{"compound": "4H-SiC", "system": "complex formed by a C-on-Si antisite defect and interstitial H, at the h site of Si, total magnetic moment 0 μ_B for q = +1 and 1 μ_B for q = 0, metastable configuration for q = +1", "method": "r2SCAN meta-GGA", "remark": "this method missed its lab check", "transition level above valence band (+1/0) [eV]": 1.06, "transition level below conduction band (+1/0) [eV]": 1.55}
{"compound": "an extra Mg atom in amorphous GeO2", "system": "mean over cells' lowest sites", "method": "r²SCAN+rVV10 on r²SCAN geometries", "remark": "not checked against measurements; a learned potential made the glass; a charge between them is left out, as it didn't stay on the guest", "transition level above valence band (+2/0) [eV]": 2.29}
{"compound": "Bi_Te in free-standing monolayer 2H-MoTe₂", "method": "HSE06 hybrid DFT", "remark": "such values missed their lab check", "transition level above valence band (+1/0) [eV]": -0.01, "transition level below conduction band (+1/0) [eV]": 1.58, "transition level relative to the vacuum level (+1/0) [eV]": -5.23, "transition level above valence band (0/-1) [eV]": 0.60, "transition level below conduction band (0/-1) [eV]": 0.97, "transition level relative to the vacuum level (0/-1) [eV]": -4.61}
{"compound": "an extra Ru atom in amorphous Si2N2O", "system": "mean over cells' lowest sites", "method": "r2SCAN meta-GGA", "remark": "not checked against measurements; a learned potential made the glass; the guest binds to a flaw of the glass in some cells", "transition level above valence band (+2/+1) [eV]": 0.21, "transition level above valence band (+1/0) [eV]": 0.88, "transition level above valence band (0/-1) [eV]": 1.79}
{"compound": "Pb2ZrTiO6", "space_group": "R3m", "system": "interstitial F", "method": "HSE06 hybrid DFT", "remark": "a lower state may be missing; the guest may have taken a host atom's site; the host's gap is unsure; this method missed its lab check", "transition level above valence band (+1/-1) [eV]": 1.45, "transition level below conduction band (+1/-1) [eV]": 2.48}
{"compound": "ScAl7N8", "space_group": "Cm", "system": "interstitial Co, an ordered alloy", "method": "HSE06 hybrid DFT", "remark": "a lower state may be missing; less sure for a partly filled d or f shell; the host's gap may be too narrow; this method missed its lab check", "transition level above valence band (0/-1) [eV]": 4.73, "transition level below conduction band (0/-1) [eV]": 0.65}
{"compound": "HfZrO₄", "space_group": "P2₁, No. 4", "system": "Si replacing Zr, atomically ordered alloy", "method": "HSE06 hybrid DFT", "remark": "a charge may not be stable; the host's gap may be too narrow", "transition level above valence band (0/-1) [eV]": 4.95, "transition level below conduction band (0/-1) [eV]": 0.80, "transition level above valence band (-1/-2) [eV]": 4.96, "transition level below conduction band (-1/-2) [eV]": 0.79}
{"compound": "Ti adatom on freestanding monolayer 2H-WS₂ under 4% biaxial tensile strain", "method": "dielectric-dependent range-separated hybrid r²SCAN", "remark": "such values missed their lab check", "transition level above valence band (+2/+1) [eV]": 0.17, "transition level below conduction band (+2/+1) [eV]": 1.74, "transition level relative to the vacuum level (+2/+1) [eV]": -6.00, "transition level above valence band (+1/0) [eV]": 0.80, "transition level below conduction band (+1/0) [eV]": 1.11, "transition level relative to the vacuum level (+1/0) [eV]": -5.37}
{"compound": "As_S in free-standing monolayer 1T-ZrS₂", "method": "dielectric-dependent range-separated hybrid r²SCAN", "remark": "one charge is never the lowest in HSE06 (negative U); such values missed their lab check", "transition level above valence band (+1/0) [eV]": 1.32, "transition level below conduction band (+1/0) [eV]": 1.54, "transition level relative to the vacuum level (+1/0) [eV]": -6.19, "transition level above valence band (0/-1) [eV]": 1.25, "transition level below conduction band (0/-1) [eV]": 1.60, "transition level relative to the vacuum level (0/-1) [eV]": -6.25}
{"compound": "m-HfO₂", "system": "C replacing O, O site with Hf coordination number 4 and average bond distance 2.20 Å, supercell moment 0 μB for charge 0, 1 μB for charge -1", "method": "DD-r²SCAN", "remark": "one charge is never the lowest (negative U)", "transition level above valence band (0/-1) [eV]": 3.14, "transition level below conduction band (0/-1) [eV]": 3.44}
{"compound": "wurtzite BeO", "space_group": "P6₃mc, No. 186", "system": "Y replacing Be", "method": "G0W0@r²SCAN + r²SCAN relaxation energies", "remark": "less sure for a partly filled d or f shell; the host's gap may be too narrow; the carriers may be the host's own; not converged with the cell's size; not checked against measurements", "transition level above valence band (+1/0) [eV]": 8.65}
{"compound": "2H-AlN", "system": "complex formed by Be replacing Al and an Al-site vacancy, N↑ − N↓ equivalent to 2 μB at q = +2 and 1 μB at q = +1", "method": "HSE06 hybrid DFT", "remark": "the same atoms are lower as another defect", "transition level above valence band (+2/+1) [eV]": 0.84, "transition level below conduction band (+2/+1) [eV]": 4.75}
{"compound": "N on O's site in amorphous In2O3", "system": "at an O site originally bonded to In at 2.17 Å, In at 2.18 Å, In at 2.29 Å, In at 2.37 Å", "method": "HSE06 hybrid DFT", "remark": "a learned potential made the glass; not checked against measurements, and a related check on crystals missed; one site in one model", "transition level above valence band (+1/-1) [eV]": 2.19}
{"compound": "zincite (ZnO)", "system": "Cl replacing O", "method": "r²SCAN with HSE06 band edges + a hydrogenic model with r²SCAN's band mass", "remark": "the host's gap may be too narrow; this method missed its lab check", "transition level above valence band (+1/0) [eV]": 2.51, "transition level below conduction band (+1/0) [eV]": 0.03}
{"compound": "B-Nb₂O₅", "space_group": "C2/c, No. 15", "system": "Ca replacing Nb", "method": "r²SCAN with HSE06 band edges", "remark": "the host's gap is unsure; the carriers probably lie mostly on the host's atoms", "transition level above valence band (-1/-3) [eV]": 1.29, "transition level below conduction band (-1/-3) [eV]": 2.77}
{"compound": "S adatom on a freestanding TiS₃ monolayer", "method": "r²SCAN+rVV10", "remark": "such values missed their lab check", "transition level above valence band (+1/0) [eV]": 0.07, "transition level below conduction band (+1/0) [eV]": 0.45, "transition level relative to the vacuum level (+1/0) [eV]": -5.52}
{"compound": "zinc blende InAs", "space_group": "F4̄3m, No. 216", "system": "Li replacing In", "method": "DD-RSH-CAM + a hydrogenic model with r²SCAN's band mass", "remark": "spin-orbit coupling matters here, and is left out; this method missed its lab check", "transition level above valence band (0/-1) [eV]": 0.02, "transition level below conduction band (0/-1) [eV]": 0.51, "transition level above valence band (-1/-2) [eV]": 0.09, "transition level below conduction band (-1/-2) [eV]": 0.44}
{"compound": "cubic diamond (C)", "system": "N at a substitutional site", "method": "r²SCAN with HSE06 band edges", "remark": "the host's gap may be too narrow; this method missed its lab check", "transition level above valence band (+1/0) [eV]": 3.37, "transition level below conduction band (+1/0) [eV]": 1.92, "transition level above valence band (0/-1) [eV]": 4.60, "transition level below conduction band (0/-1) [eV]": 0.70, "expt.": "C (diamond, Fd-3m): defect level below the conduction band 1.7 eV (for N, donor, deep level), defect level below the conduction band 2.2 eV (for N, donor, substitutional, optical excitation)"}
{"compound": "α-quartz SiO2", "space_group": "P3221", "system": "interstitial Pt, net spin 0 μB at charge +2 and 1 μB at charge +1", "method": "r2SCAN meta-GGA", "remark": "this method missed its lab check", "transition level above valence band (+2/+1) [eV]": 1.03, "transition level below conduction band (+2/+1) [eV]": 5.57}
{"compound": "Cu_i in amorphous La₂Si₂O₇", "system": "most stable site in each amorphous cell, cell-averaged", "method": "r²SCAN+rVV10 on r²SCAN geometries", "remark": "not checked against measurements; a learned potential made the glass", "transition level above valence band (+2/+1) [eV]": 1.71, "transition level above valence band (+1/-1) [eV]": 3.60}
{"compound": "Si2ON2", "space_group": "Cmc21", "system": "Se on N's site", "method": "G0W0@r²SCAN + r²SCAN relaxation energies", "remark": "the host's gap may be too narrow; the carriers probably lie mostly on the host's atoms; not converged with the cell's size; not checked against measurements", "transition level above valence band (+1/-1) [eV]": 4.90}
{"compound": "O at an interstitial site in amorphous In-Ga-Zn oxide (In:Ga:Zn = 1:4:1 at. ratio)", "system": "site whose relaxed geometry at charge 0 is a peroxide anion, cation neighbors In at 2.19 and 2.19 Å for one O, Ga at 1.87 Å and In at 2.27 Å for its partner", "method": "r2SCAN meta-GGA", "remark": "a learned potential made the glass; not checked against measurements, and a related check on crystals missed; one site in one model; includes a lasting rearrangement of the glass", "transition level above valence band (0/-2) [eV]": 0.45}
{"compound": "theta-Al₂O₃", "system": "Hf replacing Al, charge-state-specific ground-state geometry", "method": "r2SCAN meta-GGA", "remark": "not checked against measurements", "transition level above valence band (+1/0) [eV]": 4.76, "pressure coefficient of the transition level's height above the valence band (+1/0) [meV/GPa]": 6, "pressure coefficient of the transition level's depth below the conduction band (+1/0) [meV/GPa]": 39}
{"compound": "c-Si", "system": "Ta at a substitutional site, charge-state-specific ground-state geometry", "method": "r2SCAN meta-GGA", "transition level above valence band (0/-1) [eV]": 0.49, "pressure coefficient of the transition level's height above the valence band (0/-1) [meV/GPa]": -5, "pressure coefficient of the transition level's depth below the conduction band (0/-1) [meV/GPa]": -13, "expt.": "Si (Fd-3m): defect level below the conduction band 0.22 eV (for Ta, acceptor)"}